[r²SCAN+rVV10//rev-vdW-DF2] SiH2I2 adsorbed on Si/Ti-terminated C54-TiSi2(131) (axes a < b < c) (remark: the same calculation in rev-vdW-DF2 missed its lab check on binding energies; an adsorbate has partly split; some starts fell apart, so it may be short-lived): Gibbs adsorption energy within the harmonic approximation at 200 °C and 10 Pa = -0.94 eV, Gibbs adsorption energy within the harmonic approximation at 300 °C and 10 Pa = -0.68 eV, Gibbs adsorption energy within the harmonic approximation at 400 °C and 10 Pa = -0.41 eV
[r²SCAN+rVV10//rev-vdW-DF2] AlH2Cl_ads on molybdenum (110) (remark: the same calculation in rev-vdW-DF2 missed its lab check on binding energies; some starts fell apart, so it may be short-lived): Gibbs adsorption energy within the harmonic approximation at 200 °C and 10 Pa = -2.21 eV, Gibbs adsorption energy within the harmonic approximation at 300 °C and 10 Pa = -1.96 eV, Gibbs adsorption energy within the harmonic approximation at 400 °C and 10 Pa = -1.72 eV
[optB88-vdW//rev-vdW-DF2] cyclo[CH2CH2CH2CHCH] adsorbed on Ir(211) (remark: the same calculation in rev-vdW-DF2 missed its lab check on binding energies): Gibbs adsorption energy within the harmonic approximation at 200 °C and 10 Pa = -0.81 eV, Gibbs adsorption energy within the harmonic approximation at 300 °C and 10 Pa = -0.53 eV, Gibbs adsorption energy within the harmonic approximation at 400 °C and 10 Pa = -0.26 eV
[optB88-vdW//rev-vdW-DF2] NHNH_ads on ruthenium (10-15) (remark: the same calculation in rev-vdW-DF2 missed its lab check on binding energies): Gibbs adsorption energy within the harmonic approximation at 200 °C and 10 Pa = -1.71 eV, Gibbs adsorption energy within the harmonic approximation at 300 °C and 10 Pa = -1.44 eV, Gibbs adsorption energy within the harmonic approximation at 400 °C and 10 Pa = -1.17 eV
[rev-vdW-DF2] CH3NCHC(CH2)OH adsorbed on Ni-terminated δ-Ni2Si(100) (axes b < a < c) (remark: this method missed its lab check on binding energies): Gibbs adsorption energy within the harmonic approximation at 200 °C and 10 Pa = -0.66 eV, Gibbs adsorption energy within the harmonic approximation at 300 °C and 10 Pa = -0.38 eV, Gibbs adsorption energy within the harmonic approximation at 400 °C and 10 Pa = -0.10 eV
[RPBE//rev-vdW-DF2] NO adsorbed at the Al-terminated γ-TiAl(110) surface (remark: the same calculation in rev-vdW-DF2 missed its lab check on binding energies): Gibbs adsorption energy within the harmonic approximation at 200 °C and 10 Pa = -1.58 eV, Gibbs adsorption energy within the harmonic approximation at 300 °C and 10 Pa = -1.32 eV, Gibbs adsorption energy within the harmonic approximation at 400 °C and 10 Pa = -1.06 eV
[rev-vdW-DF2] PF3* on Si-terminated PtSi(011) (setting with b < a < c) (remark: this method missed its lab check on binding energies): Gibbs adsorption energy within the harmonic approximation at 200 °C and 10 Pa = 0.83 eV, Gibbs adsorption energy within the harmonic approximation at 300 °C and 10 Pa = 1.08 eV, Gibbs adsorption energy within the harmonic approximation at 400 °C and 10 Pa = 1.33 eV
[r²SCAN+rVV10//rev-vdW-DF2] BH2N(CH3)2_ads on tungsten (110) (remark: the same calculation in rev-vdW-DF2 missed its lab check on binding energies): Gibbs adsorption energy within the harmonic approximation at 200 °C and 10 Pa = -1.78 eV, Gibbs adsorption energy within the harmonic approximation at 300 °C and 10 Pa = -1.49 eV, Gibbs adsorption energy within the harmonic approximation at 400 °C and 10 Pa = -1.21 eV
[r²SCAN+rVV10//rev-vdW-DF2] cod adsorbed on Rh(211), cod: 1,5-cyclooctadiene (remark: the same calculation in rev-vdW-DF2 missed its lab check on binding energies; the slab's lower magnetic state isn't used): Gibbs adsorption energy within the harmonic approximation at 200 °C and 10 Pa = -1.79 eV, Gibbs adsorption energy within the harmonic approximation at 300 °C and 10 Pa = -1.51 eV, Gibbs adsorption energy within the harmonic approximation at 400 °C and 10 Pa = -1.22 eV
[optB88-vdW//rev-vdW-DF2] C2H6/Al3Ta(110) (Al-terminated) (remark: the same calculation in rev-vdW-DF2 missed its lab check on binding energies): Gibbs adsorption energy within the harmonic approximation at 200 °C and 10 Pa = 0.68 eV, Gibbs adsorption energy within the harmonic approximation at 300 °C and 10 Pa = 0.87 eV, Gibbs adsorption energy within the harmonic approximation at 400 °C and 10 Pa = 1.05 eV
[rev-vdW-DF2] atomic I adsorbed on Si-terminated ZrSi2(021) (axes c < a < b) (remark: this method missed its lab check on binding energies): Gibbs adsorption energy within the harmonic approximation at 200 °C and 10 Pa = -2.02 eV, Gibbs adsorption energy within the harmonic approximation at 300 °C and 10 Pa = -1.81 eV, Gibbs adsorption energy within the harmonic approximation at 400 °C and 10 Pa = -1.61 eV
[optB88-vdW//rev-vdW-DF2] SiI3N(CH3)2/TaSi2(10-12) (Si-terminated) (remark: the same calculation in rev-vdW-DF2 missed its lab check on binding energies): Gibbs adsorption energy within the harmonic approximation at 200 °C and 10 Pa = 0.49 eV, Gibbs adsorption energy within the harmonic approximation at 300 °C and 10 Pa = 0.79 eV, Gibbs adsorption energy within the harmonic approximation at 400 °C and 10 Pa = 1.09 eV
[r²SCAN+rVV10//rev-vdW-DF2] HN(CH3)2 on Si-terminated tetragonal WSi2(112) (remark: the same calculation in rev-vdW-DF2 missed its lab check on binding energies): Gibbs adsorption energy within the harmonic approximation at 200 °C and 10 Pa = -0.30 eV, Gibbs adsorption energy within the harmonic approximation at 300 °C and 10 Pa = -0.05 eV, Gibbs adsorption energy within the harmonic approximation at 400 °C and 10 Pa = 0.20 eV
[r²SCAN+rVV10//rev-vdW-DF2] Ni(dmap)2 adsorbed on Ni/Si-terminated NiSi(111), dmap: 1-dimethylamino-2-propoxide (remark: the same calculation in rev-vdW-DF2 missed its lab check on binding energies; some starts fell apart, so it may be short-lived): Gibbs adsorption energy within the harmonic approximation at 200 °C and 10 Pa = -1.56 eV, Gibbs adsorption energy within the harmonic approximation at 300 °C and 10 Pa = -1.27 eV, Gibbs adsorption energy within the harmonic approximation at 400 °C and 10 Pa = -0.98 eV
[optB88-vdW//rev-vdW-DF2] Cu(hfac)(vtms) adsorbed on Al-terminated θ-CuAl2(001), hfac: hexafluoroacetylacetonate, vtms: vinyltrimethylsilane, SiC5H12 (remark: the same calculation in rev-vdW-DF2 missed its lab check on binding energies): Gibbs adsorption energy within the harmonic approximation at 200 °C and 10 Pa = -2.17 eV, Gibbs adsorption energy within the harmonic approximation at 300 °C and 10 Pa = -1.85 eV, Gibbs adsorption energy within the harmonic approximation at 400 °C and 10 Pa = -1.54 eV
[r²SCAN+rVV10//rev-vdW-DF2] CH3OH* on Si-terminated IrSi(011) (setting with b < a < c) (remark: the same calculation in rev-vdW-DF2 missed its lab check on binding energies): Gibbs adsorption energy within the harmonic approximation at 200 °C and 10 Pa = 0.02 eV, Gibbs adsorption energy within the harmonic approximation at 300 °C and 10 Pa = 0.26 eV, Gibbs adsorption energy within the harmonic approximation at 400 °C and 10 Pa = 0.50 eV
[r²SCAN+rVV10//rev-vdW-DF2] HCN adsorbed on the Si-terminated (10-11) surface of hexagonal MoSi2 (remark: the same calculation in rev-vdW-DF2 missed its lab check on binding energies): Gibbs adsorption energy within the harmonic approximation at 200 °C and 10 Pa = -0.95 eV, Gibbs adsorption energy within the harmonic approximation at 300 °C and 10 Pa = -0.68 eV, Gibbs adsorption energy within the harmonic approximation at 400 °C and 10 Pa = -0.41 eV
[optB88-vdW//rev-vdW-DF2] Al(CH2CHCH2)(CH3)2 adsorbed on the Al/Ni termination of NiAl(110) (remark: the same calculation in rev-vdW-DF2 missed its lab check on binding energies): Gibbs adsorption energy within the harmonic approximation at 200 °C and 10 Pa = 0.11 eV, Gibbs adsorption energy within the harmonic approximation at 300 °C and 10 Pa = 0.41 eV, Gibbs adsorption energy within the harmonic approximation at 400 °C and 10 Pa = 0.69 eV
[RPBE//rev-vdW-DF2] Al(CH3C(O)CHC(O)CH3)I2 adsorbed at the Al/Co-terminated (110) face of CoAl, acac: acetylacetonate (remark: the same calculation in rev-vdW-DF2 missed its lab check on binding energies; an adsorbate has partly split; some starts fell apart, so it may be short-lived): Gibbs adsorption energy within the harmonic approximation at 200 °C and 10 Pa = -0.28 eV, Gibbs adsorption energy within the harmonic approximation at 300 °C and 10 Pa = 0.01 eV, Gibbs adsorption energy within the harmonic approximation at 400 °C and 10 Pa = 0.29 eV
[optB88-vdW//rev-vdW-DF2] cyclo[CH(CH2CH3)CH2CH2CH2CH2] adsorbed on Ni(111) (remark: the same calculation in rev-vdW-DF2 missed its lab check on binding energies): Gibbs adsorption energy within the harmonic approximation at 200 °C and 10 Pa = 0.32 eV, Gibbs adsorption energy within the harmonic approximation at 300 °C and 10 Pa = 0.58 eV, Gibbs adsorption energy within the harmonic approximation at 400 °C and 10 Pa = 0.83 eV
[rev-vdW-DF2] AlH2(hfac) adsorbed on Cu(111), hfac: hexafluoroacetylacetonate (remark: this method missed its lab check on binding energies; a bond is so stretched that an adsorbate may be little more than its pieces): Gibbs adsorption energy within the harmonic approximation at 200 °C and 10 Pa = -0.04 eV, Gibbs adsorption energy within the harmonic approximation at 300 °C and 10 Pa = 0.25 eV, Gibbs adsorption energy within the harmonic approximation at 400 °C and 10 Pa = 0.53 eV
[optB88-vdW//rev-vdW-DF2] H2 adsorbed on the Al/Ir termination of IrAl(110) (remark: the same calculation in rev-vdW-DF2 missed its lab check on binding energies): Gibbs adsorption energy within the harmonic approximation at 200 °C and 10 Pa = 0.64 eV, Gibbs adsorption energy within the harmonic approximation at 300 °C and 10 Pa = 0.77 eV, Gibbs adsorption energy within the harmonic approximation at 400 °C and 10 Pa = 0.90 eV
[rev-vdW-DF2] CO2 adsorbed on the N/Ti termination of TiN(100) (remark: this method missed its lab check on binding energies): Gibbs adsorption energy within the harmonic approximation at 200 °C and 10 Pa = 0.35 eV, Gibbs adsorption energy within the harmonic approximation at 300 °C and 10 Pa = 0.61 eV, Gibbs adsorption energy within the harmonic approximation at 400 °C and 10 Pa = 0.86 eV
[optB88-vdW//rev-vdW-DF2] SiClF3 adsorbed on the Si/Ti termination of Ti5Si3(0001) (remark: the same calculation in rev-vdW-DF2 missed its lab check on binding energies; the program warned about an electronic state; some starts fell apart, so it may be short-lived): Gibbs adsorption energy within the harmonic approximation at 200 °C and 10 Pa = -0.56 eV, Gibbs adsorption energy within the harmonic approximation at 300 °C and 10 Pa = -0.30 eV, Gibbs adsorption energy within the harmonic approximation at 400 °C and 10 Pa = -0.04 eV